Simulation summary

Compound	Symmetry	Case	Functional	Remark	Result
TiNbSi2	Immm	(100) surface, 5.4 Å film	PBE	-	work function 4.08 eV
Al6N5P	Cm	neutral Al vacancy (site 2 of 6), 36-atom cell, from the pure elements	PET-OMat-S (machine-learned potential)	-	formation energy 1.70 eV
ScH$_2$Cl	No. 191	(11$\bar{2}$0)-oriented surface, 5.4 Å slab	LDA	-	surface energy 0.87 J/m²
TaGe$_2$	No. 180	(0001)-oriented surface, 11.2 Å slab	AM05	-	work function 4.21 eV
GaAlAsSb	Pmm2	Fe substituting for Ga, 12.5% Fe	PBE	-	lattice constant a 4.200 Å; lattice constant b 4.227 Å; lattice constant c 5.986 Å; mean distance from the doped site to its 4 nearest neighbours 2.507 Å; change in volume per atom -0.856 %
PbCl2-type ThS2	Pnma	(001) surface, 17.1 Å film	r2SCAN+D3(BJ)	doubtful: it includes the strain energy of another functional's geometry	surface energy 0.90 J/m²
LaAgCoGe$_2$	No. 119	-	PBEsol	-	net magnetic moment 0.26 μB per atom
TiIn	No. 123	(110)-oriented surface, 4.2 Å slab	PBE	-	work function 4.07 eV
GaTaTe$_4$	No. 10	nanosheet, 1 monolayer	PBE+D3(BJ)	-	mean distance to the nearest neighbour 2.795 Å; height between the outermost atoms 3.507 Å; lattice constant a 3.418 Å; lattice constant b 7.293 Å
Hg$_2$GeO$_4$	No. 70	nanosheet, N = 2 layers	HSE06@PBE	-	ionization potential 7.97 eV
Al$_5$P$_2$As$_3$	No. 119	(100)-oriented surface, 4.0 Å slab	r2SCAN	-	surface energy 0.74 J/m²
MgZn3O4	P3m1	(11-20) surface, 6.4 Å film	rigid-ion Morse (force field)	-	surface energy 1.27 J/m²
PdTe2	Pa-3	Ir substituting for Pd, 1 in 8	LDA	-	calculated gap between filled and empty levels 0.000 eV
Ni6PGaSn	P-6	-	PBE	-	formation energy -0.34 eV per atom
TiNbSe$_2$Te$_2$	No. 6	P dopant on a Se site (next to 1 Nb and 2 Ti), substituted fraction x = 1/8	PBE+D3(BJ)	-	density of states within about 0.4 eV of the Fermi level 0.531 states/eV per atom
ilmenite-type LiNbO$_3$	No. 148	neutral Nb on the Li site, calculated in a cell of 40 atoms	PBEsol	-	net spin moment of the cell 1.994 μB